Calculated properties

* Cu2Se (P4_32_12, #96): r2SCAN+rVV10 shear modulus 31 GPa, modulus of elasticity 83 GPa
* Re2TiW5 (R-3m, #166): r2SCAN shear modulus 155 GPa, modulus of elasticity 399 GPa
* BMoO3 (R-3c, #167): PBEsol shear modulus 68 GPa, modulus of elasticity 182 GPa
* NiO6W2 (P4_2/mnm, #136): r2SCAN+U shear modulus 101 GPa, modulus of elasticity 263 GPa
* Au2CdPd3 (P4/nmm, #129): r2SCAN shear modulus 37 GPa, modulus of elasticity 102 GPa
* CaGe2S2 (R-3m, #166): r2SCAN+rVV10 shear modulus 31 GPa, modulus of elasticity 78 GPa
* Mn2BiTe (P-6m2): r2SCAN shear modulus 19 GPa, modulus of elasticity 51 GPa
* BiCoTeO6 (P-31c): r2SCAN+U shear modulus 76 GPa, modulus of elasticity 198 GPa
* B6Ba4Be2Cl2INaO18Zr2 (P4_2nm, #102): r2SCAN shear modulus 27 GPa, modulus of elasticity 69 GPa
* ScZrNi4B4C2 (P4mm): r2SCAN shear modulus 84 GPa, modulus of elasticity 224 GPa
* Ge2O6Pb (P-31m, #162): r2SCAN+rVV10 shear modulus 100 GPa, modulus of elasticity 256 GPa
* As2BaGe (I-42d, #122): r2SCAN shear modulus 20 GPa, modulus of elasticity 53 GPa
* cubic B12Sc: r2SCAN shear modulus 202 GPa, modulus of elasticity 466 GPa
* Ni11O13Zn2 (Immm, #71): r2SCAN+U shear modulus 102 GPa, modulus of elasticity 263 GPa
* GaSCl (P3m1): r2SCAN+rVV10 shear modulus 16 GPa, modulus of elasticity 41 GPa
* AsCuTe (Pnma, #62): r2SCAN shear modulus 23 GPa, modulus of elasticity 61 GPa
* AgAlSe2 (P2_12_12_1, #19): r2SCAN+rVV10 shear modulus 15 GPa, modulus of elasticity 39 GPa
* MnN2Ti (I-42d, #122): r2SCAN shear modulus 61 GPa, modulus of elasticity 162 GPa
* Ga2NdZn2 (I4/mmm, #139): r2SCAN shear modulus 54 GPa, modulus of elasticity 133 GPa
* B4Sc3Se (P-6m2, #187): PBEsol shear modulus 143 GPa, modulus of elasticity 333 GPa
* O5Ra3S2Sn2 (I4/mmm, #139): r2SCAN+rVV10 shear modulus 46 GPa, modulus of elasticity 116 GPa
* AgNa5P2 (Pmn2_1, #31): r2SCAN shear modulus 16 GPa, modulus of elasticity 41 GPa
* BeSiZr (P6_3/mmc, #194): r2SCAN shear modulus 123 GPa, modulus of elasticity 288 GPa
* As6F4H6Si19 (P3, #143): r2SCAN shear modulus 29 GPa, modulus of elasticity 70 GPa
* Bi2CsRb (P2_1, #4): r2SCAN shear modulus 4 GPa, modulus of elasticity 10 GPa
* In5O8Sc (R-3m, #166): r2SCAN+rVV10 shear modulus 55 GPa, modulus of elasticity 146 GPa
* B4CrNO6 (P6_3/m, #176): r2SCAN+U shear modulus 89 GPa, modulus of elasticity 226 GPa
* AuBCaPt2 (Pmm2, #25): r2SCAN shear modulus 46 GPa, modulus of elasticity 125 GPa
* CsFe2Te2 (Cmmm, #65): r2SCAN shear modulus 18 GPa, modulus of elasticity 45 GPa
* Cs4FeO6Ru (Amm2, #38): r2SCAN+U shear modulus 11 GPa, modulus of elasticity 30 GPa
* OSc (Pmmn, #59): r2SCAN shear modulus 59 GPa, modulus of elasticity 155 GPa
* GdLaO3 (Pna2_1, #33): r2SCAN shear modulus 55 GPa, modulus of elasticity 145 GPa